Calculated properties

PET-MAD-S 1.6 (machine-learned potential) run on TaNbCTe (Imm2) finished: lowest optical-branch frequency at the BZ center (negative for an imaginary mode) = 78.24 cm⁻¹